PET-MAD (a learned potential) gives a (10-11) grain boundary in Ru with interstitial S at site 1 and substitutional S at the tight site (2-fold supercell) an energy of segregation per defect of -0.333 eV, a grain boundary energy (GBE) of -0.00672 J/m2 and a grain boundary excess volume of 1.17 Å. r2SCAN gives a Σ3(111) grain boundary in Cu with S for its roomy atom and its tight atom taken out, in a 7-fold cell an energy of segregation per defect of -0.302 eV, a grain boundary energy (GBE) of 0.267 J/m2, a grain boundary excess volume of 0.527 Å and a specific resistance of 0.4076 fΩ m². PET-OMATPES (a learned potential) gives a Σ5(310) boundary in cobalt with P occupying interstice 1 and B occupying interstice 3 an energy of segregation per defect of -1.88 eV, a grain boundary energy (GBE) of -1.63 J/m2 and a grain boundary excess volume of 0.845 Å. PET-MAD (a learned potential) predicts that Ru (20-23) GB structure 2 with O_i at each of sites 1, 2 and 3 has an energy of segregation per defect of -1.90 eV, a grain boundary energy (GBE) of -1.39 J/m2 and a grain boundary excess volume of 0.995 Å.